DFT results

* potassium gallium oxide KGaO2 [P-3m1, trigonal]: PET-MAD-S 1.6 (machine-learned potential) lowest optical-branch frequency at the BZ center (negative for an imaginary mode) 95.71 cm⁻¹, directionally averaged lattice thermal conductivity κL at 300 K 8.393 W/m-K, lattice thermal conductivity perpendicular to the c axis at 300 K 8.754 W/m-K, c-axis lattice thermal conductivity at 300 K 7.671 W/m-K, direction-averaged lattice contribution to the thermal conductivity at 300 K with every element isotopically pure 8.447 W/m-K